compound, space group, theory, remark, ω_max(Γ) [cm⁻¹]
In2Ga3P2As3, Imm2, HSE06, without LO-TO splitting, 354
Ca2PtRh3, R-3m, PET-OMat-S (machine-learned potential), without LO-TO splitting, 244